Simulation summary

gas-phase dissociative ionization e⁻ + PH(iPr) → PH + iPr⁺ + 2 e⁻ by ωB97M-V//ωB97X-D3(BJ) (remark: not checked against measurements) => thermochemical threshold at 0 K 9.93 eV
NiSi2 in Fm-3m, randomly placed Ge atoms on Si sites, 5.8 per 100 lattice sites, or 9% of the Si sites by DFT-PBEsol => RMS atomic displacement from lattice sites 0.04 Å, largest principal strain against the perfect crystal at equal volume (in any cell, uncertain by up to 2 points) 0.5 %
clean (110) facet of W, reaction HfCp(NMe2)3 → Hf(NMe2)3* + C5H5* (HfCp(NMe2)3 = (cyclopentadienyl)tris(dimethylamido)hafnium), at a gas pressure of 10 Pa, in a 1.13 nm² simulation cell by transition-state theory on optB88-vdW//r2SCAN+rVV10 (remark: r2SCAN+rVV10 missed its lab check on sticking probabilities; a higher saddle may lie on the way; crowded by its periodic images; the adsorbed molecule has a nearly broken bond; the product can fall back, so it assumes a further step that takes 1 s; the saddle may be that of another motion; with estimated vibrations) => log10 of net reaction events per site per second at 150 °C, disregarding competing reactions -5.1, log10 of net reaction events per site per second at 250 °C, disregarding competing reactions -4.5, log10 of net reaction events per site per second at 350 °C, disregarding competing reactions -4.1, log10 of net reaction events per site per second at 450 °C, disregarding competing reactions -3.9
amorphous Al2O3 with 7.2 OH per nm², reaction O-H* + Ru(EtCp)2 → O-Ru(EtCp)* + EtCpH (Ru(EtCp)2 = bis(ethylcyclopentadienyl)ruthenium) at a full inhibitor layer of ethanol (bound by EtOH + OH* → C2H5O* + H2O; 5.4 per nm²), 1.11 nm² cell by r2SCAN+rVV10 (remark: not checked against measurements; one patch of a glass that a learned potential made; the slab has a lower form) => reaction energy from the separated reactants to the separated products 2.75 eV
β-Si3N4(0001) with 6.0 OH and 6.0 NH per nm², reaction N-H* + RuO4 → N-RuO3(OH)*, 1.50 nm² cell, gas at 10 Pa by transition-state theory on r2SCAN+rVV10 (remark: this method missed its lab check on sticking probabilities; a lower path may exist; the slab has a lower form; with estimated vibrations) => log₁₀ of the Arrhenius prefactor for the surface reaction starting from the adsorbed state, in s⁻¹, at 250 °C 12.3, decadic logarithm of the rate coefficient in s⁻¹ for reaction out of the adsorbed state at 250 °C -8.4
amorphous In-Ga oxide (In:Ga = 3:1), In atom (bonded to 6 O; 3.46 Å from the defect) at interstitial H (charge -1; as H on metal; nearest metals In at 1.8 Å, In at 2.1 Å, In at 3.1 Å, In at 3.5 Å and In at 3.7 Å) by DFT-r2SCAN (remark: such values missed their lab check, which had only other elements; a learned potential made the glass; usually not the lowest form at this charge) => ¹¹⁵In NQCC (C_Q) -226 MHz, EFG asymmetry parameter η 0.82
low-density non-crystalline InGaZnO4 (mass density 5.53 g/cm³), O atom (bonded to 3 In and 1 Ga at 2.11 to 2.23 Å), defect-free, melt-quenched sample 8 by LAK on r2SCAN geometries (remark: such values missed their lab check; a learned potential made the glass) => ¹⁷O NMR quadrupolar coupling parameter C_Q -2.05 MHz
cleavage of the FeCl2(CO)3–CO bond in gas-phase FeCl2(CO)4 by ωB97M-V//ωB97X-D3(BJ) (remark: not checked against measurements; a ground state's spin is unsure) => bond dissociation energy (BDE) at 0 K 0.47 eV
wurtzite GaN in P63mc, Ca on Ga's site next to interstitial H, charge 0, Cs symmetry by DFT-r2SCAN => H-N bond distance at the defect site 1.018 Å, H···N distance from the defect H atom to the nearest acceptor it points toward 2.175 Å, net spin magnetic moment 0 μB
Ru in P63/mmc, Mo solute atom at the (0001) surface, Mo terrace adatom in the fcc position, close-packed type A step with a fourfold microfacet, unreconstructed (01-19) vicinal slab, step types alternating between A and B, terraces of mean width 10.5 Å, 8.1 Å of step length per Mo atom by DFT-PBEsol (remark: not checked against measurements; on a coarse k-mesh) => site energy referenced to the most favourable on-terrace adatom site 0.48 eV
Si in place of Al paired with C in place of N at the 180° domain wall on (10-10) in wurtzite AlN, the zigzag inversion boundary IDB*, charge 0, defect at (0.333, 0.667, 0) and (0.333, 0.667, -0.5) of the non-polar parent's cell, one defect per 93 Å² of wall by r2SCAN on r2SCAN+rVV10 geometries (remark: not checked against measurements) => defect binding energy at the domain wall, where positive values favor binding 0.128 eV, absolute energy difference between the two domains 0.757 eV
solid Mn(CO)4(NO), molecular crystal, space group C2/c, 2 formula units per primitive cell by r2SCAN-D4//rev-vdW-DF2 (remark: the same calculation in rev-vdW-DF2 missed its lab check on differences between like compounds; the crystal's bond lengths may be wrong, to judge by measurements) => sublimation energy excluding zero-point and thermal contributions 60.0 kJ/mol, ΔH_sub(298 K) 55.2 kJ/mol, D4 dispersion correction to the static sublimation energy 36.2 kJ/mol
reaction Al(CH3)3* → Al(CH3)2* + CH3* on Al/Ni-terminated NiAl(110) precovered with 3.7 (Cp) per nm², slab cell with a surface area of 1.64 nm² by harmonic transition-state theory on rev-vdW-DF2 (remark: this method missed its lab check on clean surfaces' barriers; it may split as it lands; the barrier may be too high, as the path starts above the reactants' lowest state; the saddle has no imaginary mode on a rigid slab; the saddle is mainly another motion than the bond's breaking; may be too fast, as any rise to the separated fragments isn't counted) => log10 k_fwd (s⁻¹) at 200 °C -3.4, log10 k_fwd (s⁻¹) at 300 °C -1.0, log10 k_fwd (s⁻¹) at 400 °C 0.6
La atom inserted into amorphous Si3N4, q = 0, average of the lowest-energy sites of the cells by PBEsol on r2SCAN geometries (remark: not checked against measurements; a learned potential made the glass; the guest binds to a flaw of the glass in some cells; charge or spin leaves the guest in some cells) => formation energy in the La-rich limit (bulk La reference) -1.15 eV, E_sol vs. isolated La atom -5.89 eV
one Co atom on free-standing monolayer graphene with a single C vacancy at 2% biaxial stretching, at the relaxed adatom position by r2SCAN+rVV10 (remark: this method missed its lab check) => out-of-plane distance from the centre plane of the sheet 0.89 Å
CH3O adsorbed on Rh(111) precovered with 6.0 Cl per nm², 1.01 nm² cell by r2SCAN+rVV10//rev-vdW-DF2 (remark: the same calculation in rev-vdW-DF2 missed its lab check on clean surfaces; the slab's lower magnetic state isn't used) => formation energy taking CH4(g), H2O(g) and H2(g) as reference states 1.26 eV, E_ads − E_ads(clean surface), positive if weaker 0.46 eV